First-principles data

ZrSi2-type HfGe₂ by r²SCAN+SOC -> density of states within about 0.2 eV of the Fermi energy 0.263 states/eV per atom
In₂Ga₂PAs₃ (R3m), (101̄0) in-plane biaxial strain of +2% by Hartree-Fock (remark: doubtful) -> calculated E_gap 5.53 eV
Ti₂Pt₂S₇Te (Cm) by MACE-MPA-0+D3(BJ) (machine-learned potential) -> bulk modulus B0 53 GPa
W2Ti2S7Se (P3m1), +1.5% biaxial strain in the (0001) plane by optB86b-vdW -> density of states within about 0.4 eV of the Fermi energy 0.304 states/eV per atom
LiRuF₆ (P312), (112̄0) in-plane biaxial strain of +3% by r²SCAN -> volume 12.3 A^3/atom
Mg3Cd3SeTe5 (P3m1) by vdW-DF2 -> volume 36.2 A^3/atom
YScO3 (P63/mmc) by r²SCAN+D3(BJ) -> energy per atom referenced to the Pnma structure 32.64 meV atom⁻¹
MnIn₄ (Im3̄m) by GGA-PBEsol -> ΔHf 0.03 eV per atom
ordered AlP₀.₅As₀.₅ (I4̄2d) by GGA-PBEsol -> calculated minimum direct band gap 1.357 eV
β-Y₂Si₂O₇, (001) in-plane biaxial strain of +2% by r²SCAN -> wavenumber of the lowest-lying optical phonon at the Brillouin zone centre (negative if imaginary) 105.2 cm-1, average high-frequency dielectric constant 3.062, directionally averaged long-wavelength refractive index 1.750; vs lab value: unstrained Y2Si2O7 (phase not stated): refractive index 1.731 (at 589 nm, least principal value)
In2Al3N2Sb3 (R3m) by r²SCAN -> wavenumber of the lowest-lying optical phonon at the Brillouin zone centre (negative if imaginary) -105.2 cm-1
CdPbF6 (R-3) by r²SCAN -> static dielectric constant κ 7.0
CsSrH₂F (P4/mmm), fixed CsCaH₂F cell by SOGGA (remark: without LO-TO splitting) -> highest-frequency Γ mode without LO–TO splitting 1335 cm-1
tetragonal Mn₃Ga, +2% uniaxial strain parallel to [001] by optB88-vdW -> density of states within about 0.2 eV of the Fermi energy 0.786 states/eV per atom, average vF 2.856 10⁵ m/s, spin polarization around the Fermi energy -55.98 %, largest on-site spin moment 2.952 μ_B; vs lab value: unstrained Mn3Ga (D0_22, I4/mmm): ordered moment 3.29 μB (for Mn, 2b site, total magnitude, tilted 21 deg from c-axis, neutron diffraction)
K₃Lu₃SeS₅ (P31m) by r²SCAN+D3(BJ) -> harmonic mean of the directional hole effective masses 0.512 m_e, formation energy referenced to the P3̄m1 phases of KLuSe₂ and KLuS₂ 3.103 meV atom⁻¹
RbCu3Se2 (P-3m1) by GGA-PBEsol -> calculated minimum direct band gap 1.467 eV
Ca₂Sb (P4/nmm), fixed Y₂Sb cell by r²SCAN -> nearest-neighbor distance averaged over all atoms 3.169 Å, average distance from the Ca site to the atoms in its nearest-neighbour shell 3.200 Å
Pb6SSeTe4 (P3m1) by HLE17 (remark: doubtful) -> CBM effective mass 0.20 m_e
InB₃SbAs₃ (Pm) by optB88-vdW -> density of states within about 0.2 eV of the Fermi energy 0.043 states/eV per atom
Mo2Al (Cmcm) by PET-OMat-S (machine-learned potential) (remark: without LO-TO splitting) -> highest-frequency Γ mode without LO–TO splitting 337 cm-1
Sr₂MgSbAs (Cmc2₁) by r²SCAN -> calculated density 4.163 g/cm³, nearest-neighbor distance averaged over all atoms 2.904 Å, lattice parameter a 4.563 Å, length of lattice vector b 17.12 Å, c 8.093 Å, average distance from Sb to its 2 nearest neighbors 2.987 Å
TaNO (I4₁md), (001) in-plane biaxial strain of -1.5% by r²SCAN -> E(ε) − E(0) 6.826 meV atom⁻¹, mean in-plane normal stress in the tension-positive convention -5.450 GPa
BaSr2S3 (Immm) by HSE -> wavenumber of the lowest-lying optical phonon at the Brillouin zone centre (negative if imaginary) 84.89 cm-1
Ca₄N₂HI (R3̄m) by HSE (remark: without LO-TO splitting) -> highest-frequency Γ mode without LO–TO splitting 797 cm-1
La₂NCl (R3̄m) by GGA-PBEsol -> bulk modulus B0 80 GPa
Ca₂TeH₂ (I4/mmm) by HSE -> calculated E_gap 1.87 eV
WIr (P4/mmm) by DFT-LDA -> ΔHf -0.30 eV per atom
GePbS4 (I-4) by TASK (remark: doubtful) -> harmonic mean of the directional hole effective masses 0.751 m_e
TiRu₃ (Pm3̄m) by r²SCAN -> density of states within about 0.2 eV of the Fermi energy 1.089 states/eV per atom, average vF 4.607 10⁵ m/s
Cr8Al3B (P422), on the lattice of W8Al3B by GGA-PBEsol -> density of states within about 0.4 eV of the Fermi energy 0.900 states/eV per atom
VAg (Pmma) by GGA-PBEsol -> ΔHf 0.38 eV per atom
ZrCo2Sb2 (I4/mmm) by MACE-MPA-0 (machine-learned potential) (remark: doubtful: it relaxed to a cell whose proportions differ from the given one's by over 8%) -> wavenumber of the lowest-lying optical phonon at the Brillouin zone centre (negative if imaginary) 82.68 cm-1